tetragonal (P42/nmc) phase of Hf$_{0.5}$Zr$_{0.5}$O$_{2}$ with cation-site Y on 6.25% of cation sites and anion-site H on 3.12% of anion sites, zero stress, one Hf$_{15}$Zr$_{15}$Y$_{2}$O$_{62}$H$_{2}$ special quasirandom structure (SQS) by HSE (remark: not checked against measurements) → theoretical VBM–CBM gap (counting any defect levels) 5.51 eV
AlN, Pd$_{Al}$, total magnetic moment 1 μB for q = -2 and 0 μB for q = -3 by HISS (remark: the carrier changes its orbital on the way; such barriers missed their lab check, and real ones can be far lower) → classical electron-capture energy barrier from the crossing of the configuration-coordinate curves, initial charge -2 0.16 eV, E$_{b}$ (Marcus), electron capture, q = -2 0.09 eV
missing O atom near the interface of amorphous HfO$_{2}$ with amorphous SiO$_{2}$, atomistic model 2, 5.4 Å into the amorphous HfO2 from interface 1, total charge 0, reaction: among the atoms of the O vacancy + H2, a step that breaks Hf-H, Hf-H, Hf-H and Hf-O and forms Hf-H, Hf-H, Hf-O, Hf-H and Hf-O by r2SCAN + transition-state theory with a kT/h prefactor (remark: one path at one site in one model; a more direct path may be much lower; not checked against measurements) → log10 k$_{f}$ (k$_{f}$ in s⁻¹, ZPE-corrected) at 125 °C -1.6, log10 k$_{f}$ (k$_{f}$ in s⁻¹, ZPE-corrected) at 400 °C 4.6, log10 k$_{r}$ (s⁻¹, ZPE-corrected, T = 125 °C) -1.6, log10 k$_{r}$ (s⁻¹, ZPE-corrected, T = 400 °C) 4.5
amorphous oxide with a metal composition of In:Ga:Zn = 1:1:2, O atom (bonded to 1 Ga and 3 Zn; to 3 Zn without the defect; 3.56 Å from the defect) at interstitial H (charge +1; as a hydroxyl; nearest metals Ga at 2.5 Å, In at 2.7 Å, Zn at 2.7 Å, Zn at 2.7 Å and Zn at 2.9 Å) by LAK on r2SCAN geometries (remark: such values missed their lab check; a learned potential made the glass) → ¹⁷O NMR quadrupolar coupling parameter C_Q -1.52 MHz
Al on Si's site with added H near the interface of SiO2 on the polar faces of 4H-SiC, 0.6 Å into the 4H-SiC from interface 1, the Si face, (0001), of 4H-SiC against SiO2 by r²SCAN (remark: one site in one model; its depth differs with its charge; not checked against measurements) → E$_{b}$ (positive = bound) vs. H_i at 7.0 Å depth in 4H-SiC, E$_{F}$ = E$_{VBM}$ of 4H-SiC 2.26 eV, binding energy (positive if bound) relative to interstitial H 7.0 Å into the 4H-SiC, Fermi level at mid-gap of 4H-SiC 2.38 eV, hydrogen binding energy (> 0 if bound) relative to the interstitial 7.0 Å within 4H-SiC, E$_{F}$ at the CBM of 4H-SiC -0.04 eV
bare (110)-oriented Mo, band of the rock of CH3 bonded to Al and Mo (the higher in wavenumber of 2 such; one mode per cell) at the reacting site after the step AlHMe2 → AlMe2* + H*, A$_{cell}$ = 1.1 nm² by rev-vdW-DF2 (remark: such values missed their lab check in r2SCAN+rVV10; the product may have lower forms) → harm. freq. 627 cm-1
ZnO (P6$_{3}$mc), B4 structure, compression ∥ [2$\bar{1}$$\bar{1}$0], uniaxial stress state by r²SCAN → Zn-O bond length (most elongated or least shortened bond) under a compressive strain of 0% 1.973 Å, Zn-O bond length (most elongated or least shortened bond) under a compressive strain of 0.8% 1.971 Å, Zn-O bond length (most elongated or least shortened bond) under a compressive strain of 2% 1.970 Å, Zn-O bond length (most elongated or least shortened bond) under a compressive strain of 4% 1.967 Å, Zn-O bond length (most elongated or least shortened bond) under a compressive strain of 6% 1.965 Å, Zn-O bond length (most elongated or least shortened bond) under a compressive strain of 8% 1.964 Å
amorphous oxide of In and Ga in the atomic ratio 1:1, In atom (neighbours O at 2.00, 2.03, 2.06 and 2.09 Å; nearest metal Ga at 3.23 Å; 2.26 Å from the defect) at an O vacancy (charge +2; the missing O was bonded to 3 In and 1 Ga; nearest metals In at 2.3 Å, Ga at 2.4 Å, In at 2.6 Å, In at 2.8 Å and In at 3.8 Å) by HSE06 ΔSCF on r2SCAN geometries (remark: not checked against measurements; a learned potential made the glass; without the cell's charged background, about 0.2 eV higher per unit of positive charge) → In 3d core-level binding energy shift relative to the In average in the defect-free film 0.63 eV